compound; space group; theory; magnetic moment per atom [Bohr magnetons per atom]
vanadium monoxide; Pmmn; HSE; 0.0